First-principles data

* 2H-AgGaO2 [P63/mmc]: r2SCAN formation energy -1.42 eV/atom